When BiCrAsO6 (space group C2) is calculated with r2SCAN+U and HSE06, the optical dielectric constant is 5.52, the ε0 − ε∞ is 27.8, the index of refraction is 2.35, the linear birefringence is 0.188, the below-bandgap Fresnel reflectance is 0.162 and the αe is 15.3 Å³ per formula unit.
We ran HSE06+SOC on holes in C16H16CdO10S (space group C2) (remark: The holes are so heavy that they may hop rather than move in bands, which the calculation assumes) and found that its peak relaxation-time-normalized power factor at room temperature is 4.1 ×10¹⁰ W/(m K² s), its peak relaxation-time-normalized power factor at 600 K is 3.7 ×10¹⁰ W/(m K² s) and its peak relaxation-time-normalized power factor at 900 K is 3.0 ×10¹⁰ W/(m K² s).